At the r2SCAN level, AuScTe (P4/nmm, #129) shows a cell volume per atom of 22.8 Å³/atom.
At the r²SCAN+rVV10 level, Cu2TiTe3 (C222, #21) shows a ΔHf of -0.42 eV/atom.
According to PBEsol, Zr11Al7 (P-31m) has a ΔHf of -0.39 eV/atom.
According to r²SCAN+rVV10, HgCd7Te8 (F-43m, #216) has a ρ_calc of 6.02 g/cm3, a ΔE vs. competing phases of 2 meV/atom and a cohesion energy of 2.35 eV/atom.
At the r2SCAN level, K3CuSn4 (110) (Pmmn, #59) shows a specific surface energy of 0.22 J/m2.
According to r2SCAN, Mn2Fe3Rh3 (P-4m2) has a ΔHf of -0.22 eV/atom.
According to r²SCAN+rVV10, NH4In4I5 (Cmm2) has a shear modulus G of 7 GPa and a Young modulus of 18 GPa.
According to r2SCAN, Co2Al4O9 (P-3c1, #165) has a cell volume per atom of 8.5 Å³/atom.
At the r²SCAN+U level, Sr3WO6 (tristrontium tungstate) (P21/c, #14) (temperature: 300) shows a phonon thermal conductivity κph in the direction where it is highest, from the Boltzmann equation with r2SCAN+U at room temperature of 1.94 W/(m·K), a directionally averaged isotopically pure lattice thermal conductivity κ_lat at room temperature from the Boltzmann transport equation with r²SCAN+U of 1.80 W/(m·K), a relative weight of four-phonon processes in the scattering of heat-conducting phonons at room temperature (r2SCAN+U Boltzmann transport) of 18.8 %, a r2SCAN+U BTE phonon MFP at 50% thermal conductivity accumulation at room temperature of 13.8 nm, a κph,a (300 K, r2SCAN+U BTE) of 1.71 W/(m·K) and a lattice contribution to the thermal conductivity along b at room temperature (Peierls–Boltzmann equation, r2SCAN with a Hubbard U correction) of 1.76 W/(m·K).
At the an optimally tuned hybrid (PBE-based) level, Sc2Si4O11 (C2/c) shows a theoretical band gap indirectness (E_dir − Eg) from the optimally tuned hybrid of 0.17 eV, a SR exact-exchange weight from optimal tuning of 35.2 % and a ⟨r²⟩ − ⟨r⟩² of the Wannier function used for tuning of 0.90 Å².
At the r2SCAN level, Li3O (R-3c, #167) shows a cell volume per atom of 17.7 Å³/atom.
At the r²SCAN+rVV10 level, MgHgSb4 (F222) shows a ΔHf of -0.06 eV/atom.
According to r2SCAN, ScAu2Sn (Fm-3m) has a cell volume per atom of 19.6 Å³/atom.
At the r²SCAN+rVV10 level, LiAgBeSiTe4 (I-4, #82) shows a cell volume per atom of 27.2 Å³/atom.
At the vdW-DF-cx level, Zr4TiTe4 (I4/m, #87) shows a cell volume per atom of 23.8 Å³/atom.
At the r²SCAN+rVV10 level, K2In2BiAs (P4/nmm, #129) shows a net spin moment of 0.00 μB per atom.